Simulation summary

interstitial H near the interface of h-BN on monolayer MoS2, 0.5 Å into the h-BN from interface 1, bonded to 1 N at charge +1, bonded to 1 S at charge -1, Fermi level at the VBM of monolayer MoS2, against H2 molecules by r2SCAN+rVV10 (remark: one site in one model; includes a wider rearrangement of the stack; not converged with the cell's size; not checked against measurements) => formation energy for a defect charge of -1 3.18 eV
In₂O₃ in the amorphous phase, O atom (bonded to 4 In; 3.34 Å from the defect) at an O vacancy (charge 0; the missing O was bonded to 3 In; nearest metals In at 1.8 Å, In at 1.8 Å, In at 2.5 Å, In at 3.4 Å and In at 3.7 Å) by r2SCAN meta-GGA (remark: such values missed their lab check; a learned potential made the glass) => ¹⁷O QCC (C_Q) -1.88 MHz, asymmetry parameter of the nuclear quadrupole interaction 0.26
gaseous WCl2Br3, name: tribromodichlorotungsten by binary-encounter-Bethe (BEB) theory on Hartree-Fock orbitals with an ωB97M-V threshold (remark: not checked against measurements; its ionization threshold is unsure; Hartree-Fock's electronic state may differ from DFT's) => rate coefficient for ionization by electron impact (Maxwell–Boltzmann distribution, k_BT_e = 2 eV) 6e-16 m³/s, rate coefficient for ionization by electron impact (Maxwell–Boltzmann distribution, k_BT_e = 3 eV) 4.8e-15 m³/s, rate coefficient for ionization by electron impact (Maxwell–Boltzmann distribution, k_BT_e = 5 eV) 3.1e-14 m³/s, rate coefficient for ionization by electron impact (Maxwell–Boltzmann distribution, k_BT_e = 10 eV) 1.6e-13 m³/s
amorphous mixed oxide of indium, gallium and zinc in the atomic proportions 1:3:6, Ga atom (bonded to 4 O at 1.83 to 1.89 Å), defect-free, quenched sample 3 by LAK on r2SCAN geometries (remark: such values missed their lab check; a learned potential made the glass) => ⁷¹Ga NMR quadrupolar coupling parameter C_Q 15.9 MHz